Simulation summary

Mg7In8SnSe16S4 (space group P3m1)
functional: HSE06+D3
theoretical band gap with spin-orbit coupling: 0.30 eV
density: 4.94 g/cm³
energy above competing phases: 54 meV/atom

Ga12Al3BiP16 (space group I-43m)
functional: r2SCANh
theoretical band gap with spin-orbit coupling: 0.99 eV
density: 4.02 g/cm³
energy above competing phases: 70 meV/atom